WC predicts that niobium monophosphide (NbP) [I41md, #109] (-1% uniaxial strain along [110]) has a cell volume per atom of 16 Å³/atom.
rSCAN gives Si3Ge5 [P-43m, #215] a cell volume per atom of 22 Å³/atom.
RPBE predicts that RbLaHf2O6 [P4/mmm, #123] has a cell volume per atom of 15 Å³/atom.
DFT-PBEsol predicts that cubic double perovskite Ba2BiTaO6 has a cell volume per atom of 16 Å³/atom.